Within rev-vdW-DF2, an ultrathin sheet of SnHf2S4Se2 [No. 8] (2 layers) is found to have a mean electron mass of 0.51 m_e.
Within PET-MAD-S 1.6+D3(BJ) (machine-learned potential), a sheet of MgSb2F8 [C2/m] (2 layers) is found to have a cleavage energy of 0.47 J/m2.
Within r2SCAN, a (0001)-oriented surface of Co2Fe7 [No. 164] (21.8 Å film) is found to have a net moment of 2.51 μB/atom.
Silver substituting for copper in Cu2CaO3 [No. 59] (1 in 16) was studied in r2SCAN+D3(BJ)+SOC (remark: doubtful: the cells may differ in a second way, such as a distortion that only some of them made, so their differences needn't come from the stated change), where its density of states within about 0.4 eV of the Fermi level equals 0.236 states/eV per atom.